Calculated properties

| compound | space group | case | method | remark | calculated E<sub>g</sub> (direct) [eV] |
|---|---|---|---|---|---|
| cesium magnesium antimonide (CsMgSb) | P4/nmm, #129 | - | DD-r²SCANH | - | 1.767 |
| CuCNSe | R3m, #160 | - | hybrid DFT (HSE06) | - | 3.371 |
| Ba2Sr2P2O | I4/mmm | - | GW (G0W0@r²SCAN) | - | 1.492 |
| SnPb<sub>2</sub>S<sub>2</sub>Te | P-3m1, #164 | - | rSCAN | - | 0.395 |
| Hf2PtSe3Te3 | Cm | -3% uniaxial strain along [010] | TM | - | 0.229 |
| InCuSiS<sub>4</sub> | I-4, #82 | -1% biaxial strain in the (001) plane | hybrid DFT (HSE06) | - | 2.853 |
| lutetium molybdenum nitride (LuMoN<sub>3</sub>) | Cmcm, #63 | - | sX-LDA | - | 1.391 |
| B<sub>2</sub>AsSb | R3m, #160 | on the lattice of B2PSb | DFT-PBEsol | - | 1.414 |
| BaSbAsO6 | P312 | at 8 GPa | DFT (LDA) | - | 3.768 |
| intermetallic TiAuGa | F-43m, #216 | -2.4% biaxial strain in the (001) plane | TPSSh | - | 1.093 |
| Zn<sub>3</sub>Hg<sub>2</sub>STe<sub>4</sub> | R3m, #160 | - | DFT (r2SCAN) | doubtful: the gap is so narrow that the bands may be crossed or inverted | 0.042 |
| PdCdF6 | R-3 | - | TASK | - | 2.383 |